Calculated properties

amorphous Ga2O3, O atom (bonded to 3 Ga; 3.19 Å from the defect) at an O vacancy holding one H (charge +1; as H on metal; the missing O was bonded to 3 Ga; nearest metals Ga at 1.7 Å, Ga at 1.9 Å, Ga at 2.3 Å, Ga at 3.0 Å and Ga at 3.7 Å) by LAK on r2SCAN geometries (remark: such values missed their lab check; a learned potential made the glass) => quadrupole coupling C_Q of ¹⁷O 4.55 MHz
bare monoclinic HfO2(-111), C atom (in C11H10Co2O5; bonded to O and Co, and to Hf of the surface) of the adsorbed product of the step CCTBA → CO* + C11H10Co2O5* (CCTBA dissociates at its Co-C bond), coverage 0.76 per nm² by r2SCAN ΔSCF on r2SCAN+rVV10 geometries (remark: not checked against measurements; the product may have lower forms) => initial-state part of the C 1s shift (relative to C bonded to O and Co in gaseous CCTBA, a mean over 6 such atoms) 0.29 eV
barium-doped Hf0.75Zr0.25O2 in the polar Pca2_1 phase, Ba on 6.25% of cation sites with compensating V_O on 3.12% of O sites, stress-free, one quasi-random Hf23Zr7Ba2O62 cell, single domain, axis 1 the long one and 3 along the polarization as counted from fluorite by LDA (remark: not checked against measurements) => elastic constant C11 377 GPa, elastic constant C22 334 GPa, elastic constant C33 338 GPa, elastic constant C23 111 GPa, elastic constant C13 119 GPa, elastic constant C12 144 GPa
amorphous Ga-Zn oxide (Ga:Zn = 1:1), O atom (bonded to 1 Ga and 2 Zn at 1.84 to 2.01 Å), defect-free, quenched sample 6 by r2SCAN (remark: such values missed their lab check; a learned potential made the glass) => quadrupole coupling C_Q of ¹⁷O 2.51 MHz, field-gradient asymmetry η 0.77
W2N (ditungsten nitride) in I41/amd, unsupported 0.39-nm-thick nanosheet with (001) faces, made, 6 atomic layers, both faces W-terminated and cut 0.14 Å above the next N layer, 300 K, current along the more conductive in-plane <100> axis by r2SCAN (remark: not checked against measurements) => ballistic conductance per width (Fermi level shifted by -0.2 eV) 3.54 G₀/nm, ballistic conductance per width (Fermi level shifted by -0.1 eV) 3.44 G₀/nm, ballistic conductance per width (Fermi level shifted by +0.1 eV) 5.23 G₀/nm, ballistic conductance per width (Fermi level shifted by +0.2 eV) 5.80 G₀/nm
α-quartz silica in P3221, P in an interstitial position by HSE06 (remark: a lower state may be missing; this method missed its lab check on levels) => zero phonon line (electron capture at charge +1) 4.45 eV, relaxation energy (electron capture at charge +1) 3.15 eV, mean phonon energy (electron capture at charge +1) 59 meV, classical barrier to nonradiative capture (electron capture at charge +1) 0.13 eV, emission peak if radiative (electron capture at charge +1) 1.30 eV, emission width at 300 K (electron capture at charge +1) 1.12 eV
alpha-Al2O3 in R-3c, C on O's site next to Hf on Al's site, charge 0, spin 1/2, about C1 symmetry, nucleus: Al with 5 O at 1.87 to 2.06 Å and 1 C at 1.91 Å, 1.91 Å from the atom with the most spin by DD-PBE0 on HSE06 geometries => quadrupole coupling eQVzz/h of ²⁷Al -13.8 MHz, net spin on the atom (in its Voronoi cell) 0.005 electrons
(110) MgF2 surface, reaction Mg(acnac)* + F* + Hacnac(g) → Mg(acnac)2* + HF(g) (acnac = 4-iminopent-2-en-2-olate) at a top Mg atom (originally bonded to 5 F), 1.58 nm² cell by RPBE//r2SCAN+rVV10 (remark: not checked against measurements; a state may be metastable) => reaction energy of the ligand's uptake 2.62 eV
atomic F adsorbate on the Ti5Si3 (0001) facet terminated by both Si and Ti, 2.1 F atoms/nm², most stable site by rev-vdW-DF2 (remark: this method missed its lab check on pure metals; not fully relaxed) => adsorption energy (F taken from gaseous HF minus ½ H2, negative if exothermic) -2.66 eV
hexagonal gallium nitride, Mn-for-Ga substitution neighboring Be in an interstitial position, charge +1, spin 5/2, about Cs symmetry, nucleus: Mn with 4 N at 1.97 to 2.18 Å and 1 Be at 2.28 Å, part of the defect and with the most spin by PBEsol on HSE06 geometries => net spin on the atom (in its Voronoi cell) 4.271 electrons
H-passivated Ge(111) (one H per top Ge atom) in which 0.8 H/nm² have been swapped for Br, removal of one surface atom as GeBr(g), 1.25 nm² cell by RPBE//r2SCAN+rVV10 (remark: not checked against measurements; an upper bound) => removal energy (at the easiest site found, with any ligands taken from the surface) 3.47 eV
the first intermediate in the aqueous cleavage of the Si-O bond of Si(OSiH3)(OH)2-OH (a cluster model of SiO2) by HF with H3PO4, 3 further explicit waters, etchant at 1 mol/L, its parts already together, associative path; at this point: adduct by B3LYP-D4/C-PCM => Si-O distance (bond to the leaving group) 1.694 Å, Si-F distance (new bond) 1.744 Å, angle between the new bond and the bond to the leaving group 89 degrees
HfSSe on HfS2 with the Se plane at the interface (Se-Hf-S upward), sliding from AbC AcB to AbC BaC stacking, sites lettered from the bottom, anions in capitals, strained to a common lattice by r2SCAN+rVV10 (remark: not checked against measurements) => interlayer binding energy (in AbC AcB stacking) 16.49 meV/Å², sliding barrier (out of AbC AcB stacking) 13.28 meV per unit cell, sliding barrier per area (out of AbC AcB stacking) 1.147 meV/Å², sliding barrier (out of AbC BaC stacking) 11.00 meV per unit cell, peak interlayer shear stress (out of AbC AcB stacking) 264 MPa
bond scission SiHCl3* → SiHCl2* + Cl* on Ru/Si-terminated CsCl-structure RuSi(110) bearing 6.2 coadsorbed CO per nm², 0.97 nm² cell by harmonic transition-state theory on rev-vdW-DF2 (remark: this method missed its lab check on clean surfaces' barriers; the surface itself rearranges; DFT didn't follow the whole path) => log10 of the backward rate constant in s⁻¹ (300 °C, per site at unit coverages) -4.5
freestanding (100)-oriented rutile TiO2 (P42/mnm) film 6 cation layers thick, 2×2 cell, with 1 × (O replaced by 2 Cl) on each face per 54 Å² cell by LDA on r2SCAN+rVV10 geometries (remark: not checked against measurements; these methods wrongly put other TiO2 phases below rutile) => energy relative to the bulk rutile (P42/mnm) phase and free HCl and H2O at 0 K 222.9 meV per cation
antiparallel bilayer of WGe2N4 in AbBcBbA CbBaBbC stacking, sites lettered from the bottom, anions in capitals by rev-vdW-DF2 (remark: not checked against measurements) => valence band maximum relative to the vacuum above -5.473 eV, conduction band minimum relative to the vacuum above -4.242 eV
gas-phase dissociation Ni(Me-amd)2⁺ → Ni(Me-amd) + Me-amd⁺ (rearranged), Me-amd: N,N'-dimethylacetamidinato by ωB97M-V//ωB97X-D3(BJ) (remark: not checked against measurements) => dissociation energy at 0 K 5.27 eV
cubic SrTiO3 (Pm-3m) doped with Ge on 3.7% of the Ti sites (6.2×10²⁰ cm⁻³), periodic array of neutral dopants, at the undoped r2SCAN lattice, no spin-orbit coupling by r2SCAN (remark: not checked against measurements) => shift on doping of the lowest level into which the conduction band edge splits 0.023 eV, spectral weight of the lowest level into which the conduction band edge splits 88 %, shift on doping of the second-lowest level into which the conduction band edge splits 0.230 eV, spectral weight of the second-lowest level into which the conduction band edge splits 9 %
hydroxylated MgO(111), with 13.1 bridging OH per nm², reaction O-H* + Si2Cl6 → O-Si(SiCl3)Cl2* + HCl (first ligand exchange; SiCl3 = trichlorosilyl), 0.91 nm² cell by transition-state theory on RPBE//r2SCAN+rVV10 (remark: r2SCAN+rVV10 missed its lab check on barriers) => log10 of the rate of crossing the barrier in s⁻¹ (from the gas at 1 Torr, per free site, 200 °C) -13.0, log10 of the rate of crossing the barrier in s⁻¹ (from the gas at 1 Torr, per free site, 300 °C) -10.7, log10 of the rate of crossing the barrier in s⁻¹ (from the gas at 1 Torr, per free site, 400 °C) -9.1
hydrogenated amorphous carbon (a-C:H) with 36% H (modelled as C96H54), reaction C=C + NH3 → C(NH2)-CH of one molecule with one C=C bond, at one 1.35 Å bond picked as typical, with the attacked C bonded to 3 C, and the double bond's other C to 1 H and 2 C at angles of 120° and 124° to the bond, with the molecule beside it, before it reacts by r2SCAN+rVV10 (remark: the glass is a bond-switching model) => Bader charge of the attacked C -0.12 e, Bader charge of the double bond's other C 0.05 e, Bader charge of the molecule's N -1.20 e, Bader charge of the transferred H 0.40 e
adjacent Nb_W–P_S complex in free-standing monolayer 2H-WS2 by rev-vdW-DF2 (remark: such values missed their lab check) => transition level above valence band (0/-1) 0.57 eV, transition level below conduction band (0/-1) 1.30 eV, transition level relative to the vacuum level (0/-1) -5.36 eV, transition level above valence band (-1/-2) 1.64 eV, transition level below conduction band (-1/-2) 0.22 eV, transition level relative to the vacuum level (-1/-2) -4.29 eV
surface step H2* → 2 H* over mixed Co/Si-terminated CoSi(100) carrying 8.5 Cl per nm², 1.17 nm² cell by harmonic transition-state theory on RPBE//rev-vdW-DF2 (remark: the surface itself rearranges; the reactant is unbound in this method, so this means little) => log10 of the forward rate constant in s⁻¹ (200 °C) 11.6, log10 of the forward rate constant in s⁻¹ (300 °C) 11.8, log10 of the forward rate constant in s⁻¹ (400 °C) 12.0
amorphous In-Ga-Zn oxide (In:Ga:Zn = 5:1:3), O atom (bonded to 3 In at 2.05 to 2.26 Å), defect-free, quenched sample 5 by r2SCAN (remark: such values missed their lab check; a learned potential made the glass) => quadrupole coupling C_Q of ¹⁷O 4.77 MHz, field-gradient asymmetry η 0.78
isolated Al adatom at the A step of stepped Ir(111) (square microfacet) by r2SCAN+rVV10 => energy at the step's foot relative to the terrace -1.469 eV
InAl7N8 in Cm, Mg on In's site, an ordered alloy by DD-RSH-CAM (remark: a further charge may be stable; this method missed its lab check) => highest stable charge 1 e
(Zn, Si) co-doped layered hexagonal GaN with 16.7% Zn and 16.7% Si on the cation sites, layers held flat, clamped to the wurtzite phase's (0001) plane at +2% biaxial strain, one quasi-random Ga32Zn8Si8N48 cell by PBEsol (remark: not checked against measurements) => lattice constant a 3.216 Å, lattice constant c 4.813 Å
aqueous Ge-O scission with HF as the etching species (Ge(OH)3-OGe(OH)3 cluster for GeO2), 1 further explicit water, etchant at 1 mol/L, associative path by r2SCAN-D4/SMD//B3LYP-D4 (remark: this method missed its lab check) => Gibbs energy of the reactant complex relative to the separated reactants (25 °C) 4.8 kJ/mol, Gibbs energy of the first transition state relative to the separated reactants (Ge-F forms and H transfer, 25 °C) 24.7 kJ/mol, Gibbs energy of the first intermediate relative to the separated reactants (adduct, 25 °C) 11.8 kJ/mol, Gibbs energy of the second intermediate relative to the separated reactants (adduct, 25 °C) -0.6 kJ/mol, Gibbs energy of the third transition state relative to the separated reactants (2 H transfers, 25 °C) 20.1 kJ/mol, Gibbs energy of the third intermediate relative to the separated reactants (adduct, 25 °C) 4.3 kJ/mol
Ni at the coincidence interface of Mo(110) with Ru(0001), one solute atom per 1.05 nm², matched at 15:16 surface cells, rotated by 24.7°, Ru strained by 3% and 0.9% by RPBE (remark: the same calculation in r2SCAN missed its lab check; an idealized interface, with no sites tried inside the Ru) => Rice-Wang change in the work of separation per solute atom (negative if embrittling) (solute on the Mo fracture surface) -0.04 eV
reaction NiCp2* → Ni(Cp)* + (Cp)* on Ni/Si-terminated NiSi(111) precovered with 2.6 H per nm², 1.54 nm² cell by rev-vdW-DF2 (remark: this method missed its lab check on clean surfaces' barriers; any barrier to entering the layer is left out; DFT didn't follow the whole path) => energy of the transition state relative to the gas-phase reactant 0.00 eV
clean (2×2)-reconstructed InN(0001) with indium adatoms, reaction C3H8(g) → CH(CH3)2* + H* (dissociative adsorption; CH(CH3)2 goes to the In adatom and H to the In rest atom) at an adatom and the nearest rest atom (bare In and bare In), 1.30 nm² cell by rev-vdW-DF2//r2SCAN+rVV10 (remark: r2SCAN+rVV10 missed its lab check on barriers; its electronic state is in doubt; the path was followed in a higher electronic state) => transition-state energy (relative to the separated reactants) 1.38 eV
a free-standing (100) film of 6 cation layers cut from non-polar orthorhombic (Pbcn) ZrO2, indexed on a 5.0 × 5.6 × 5.2 Å cell, with 1 × (O replaced by NH) on each face per 29 Å² cell by PBEsol on r2SCAN+rVV10 geometries (remark: not checked against measurements; the Pbcn crystal isn't quite a minimum; it may have no barrier to the lower form; only metastable) => surface energy (mean of both faces, relative to the crystal and free NH3 and H2O at 0 K) 2.33 J/m2, energy relative to the bulk monoclinic (P21/c) phase and free NH3 and H2O at 0 K 865.0 meV per cation
diamond cubic Si in Fd-3m, Zn on Si's site next to interstitial Cu, net spin 2 μB at charge +1 and 1 μB at charge 0 by HISS (remark: the spin is unsure; such values missed their lab check) => relaxation energy (charge +1, from the geometry of charge 0) 0.13 eV, Huang Rhys factor (charge +1, from the geometry of charge 0) 6.6, effective phonon energy (charge +1, along the +1/0 configuration coordinate) 20 meV, relaxation energy (charge 0, from the geometry of charge +1) 0.15 eV, Huang Rhys factor (charge 0, from the geometry of charge +1) 6.9, effective phonon energy (charge 0, along the +1/0 configuration coordinate) 22 meV